{"formula": "gaseous Lu(OH)3", "case": "name: trihydroxolutetium", "xc": "ωB97X-D3(BJ)", "distance between the central Lu atom and a coordinating O atom [angstrom]": 1.993, "O–Lu–O valence angle [deg]": 120}
{"formula": "gaseous Lu(OEt)3", "xc": "PBE0-D3(BJ)", "coordination bond length Lu-O, central atom to ligand [angstrom]": 1.991, "intrinsic atomic orbital partial charge on the central lutetium [e]": 1.37, "q_Bader(Lu), central atom [e]": 2.22}
{"formula": "gaseous Lu(OMe)3", "xc": "PBE0-D3(BJ)", "coordination bond length Lu-O, central atom to ligand [angstrom]": 1.989, "intrinsic atomic orbital partial charge on the central lutetium [e]": 1.39, "q_Bader(Lu), central atom [e]": 2.22}
{"formula": "gaseous Lu(OH)2", "case": "name: dihydroxolutetium", "xc": "ωB97X-D3(BJ)", "distance between the central Lu atom and a coordinating O atom [angstrom]": 1.968, "O–Lu–O valence angle [deg]": 123}